First-principles data

| compound | space group | measured | functional | remark | formation enthalpy [eV atom⁻¹] |
|---|---|---|---|---|---|
| LaFe₂Si | R3m, No. 160 | - | PET-OMat-S (machine-learned potential) | - | -0.4 |
| Ti₄MoIr₃ | I4/mmm, No. 139 | - | DFT (PBEsol) | - | -0.8 |
| V₂O₅ | P2₁/c, No. 14 | V2O5 (Pmmn): formation enthalpy -373 kcal/mol, or -2.311 eV/atom (298 K) | N12 | doubtful: it includes the strain energy of another functional's geometry | -2.1 |
| RuB | I4₁md, No. 109 | - | PET-MAD-S 1.6 (machine-learned potential) | - | -0.3 |
| Hf₃Ru₂Ni | P4/mmm, No. 123 | - | optB86b-vdW | doubtful: it includes the strain energy of another functional's geometry | -0.7 |
| IrPt₃Sb₈ | R3̄, No. 148 | - | r2SCAN meta-GGA | - | -0.5 |
| Hf₂Ta₂TeSe | Imma, No. 74 | - | r2SCAN+D3(BJ) | - | -0.7 |
| Au₇Cd₃ | C2/m, No. 12 | - | vdW-DF | doubtful: it includes the strain energy of another functional's geometry | -0.1 |